First-principles data

Crystal; System; Functional; Remark; Reaction energy without zero-point or thermal corrections [eV]; Gibbs free energy of reaction at 200 °C and 1 bar partial pressure of each gas [eV]; Gibbs free energy of reaction at 300 °C and 1 bar partial pressure of each gas [eV]; Gibbs free energy of reaction at 400 °C and 1 bar partial pressure of each gas [eV]
reaction Ir(C2H4)2(acac)(g) + 47/2 H2O2(g) → Ir(s) + 9 CO2(g) + 31 H2O(g); acac: acetylacetonate; r2SCAN+rVV10//rev-vdW-DF2; this method missed its lab check, putting depositions too far uphill; -76.02; -86.54; -88.61; -90.63
reaction MoO2Br2(g) + 3/2 Si2H6(g) → Mo(s) + SiBr2(g) + 2 SiO(g) + 9/2 H2(g); -; RPBE//rev-vdW-DF2; this method missed its lab check, putting depositions too far uphill; 3.28; 0.07; -0.54; -1.15
reaction RuCl2(CO)3(g) + H2O(g) → Ru(s) + 3 CO(g) + 1/2 O2(g) + 2 HCl(g); -; rev-vdW-DF2; this method missed its lab check, putting depositions too far uphill; 4.65; 2.06; 1.59; 1.13
reaction Rh(C2H4)2(acac)(g) + 3/4 CH3OH(g) → Rh(s) + 2 C2H4(g) + 3/2 C2H2(g) + 11/4 CO(g) + 7/2 H2(g); acac: acetylacetonate; r2SCAN+rVV10//rev-vdW-DF2; this method missed its lab check, putting depositions too far uphill; 8.94; 2.29; 1.15; 0.00